DFT results

We ran DFT-PBEsol on CmCo2 [Fd-3m] (remark: not the ground state) and found that its mean density of states in a window of roughly ±0.2 eV centred on EF is 1.302 states/eV per atom, its DOS spin polarization near EF is -24.72 %, its arithmetic mean of the Voigt and Reuss shear moduli is 33.16 GPa, its modulus of elasticity (Hill average) is 90.36 GPa, its c11 is 154.2 GPa and its c12 is 86.89 GPa. We ran DFT-PBEsol on Y2HfO3 [I4/mmm] (on the lattice of Y2HfN3) and found that its mean density of states in a window of roughly ±0.2 eV centred on EF is 0.454 states/eV per atom, its isotropically averaged Drude plasma energy is 6.974 eV, its unscreened plasma energy in the basal plane is 7.615 eV, its direction-averaged ρλ is 7.884 10⁻¹⁶ Ω m², its product of resistivity and electron mean free path in the ab plane is 6.741 10⁻¹⁶ Ω m² and its out-of-plane (c-axis) ρλ product is 11.93 10⁻¹⁶ Ω m². We ran r2SCAN+rVV10 on 2H-NbSe2 and found that its mean density of states in a window of roughly ±0.2 eV centred on EF is 0.926 states/eV per atom. When W3Mo [Ama2] is calculated with DFT-HSE06 (remark: doubtful), the mean density of states in a window of roughly ±0.2 eV centred on EF is 0.291 states/eV per atom.